First-principles data

FeCo2, (0001)-oriented slab, about 12 Å thick ({111} on the underlying cubic axes), with Pt for the outermost Co by PBE -> mean distance to the nearest neighbour 2.496 Å, height between the outermost atoms 10.71 Å, distance from a replaced site to the nearest atom of the rest of the film 2.682 Å
(11-20) NiAs-type PtSn surface, 6.2 Å film by PBEsol -> mean distance to the nearest neighbour 2.674 Å, distance between the film's outermost nuclei 4.083 Å, shortest distance between two atoms 2.650 Å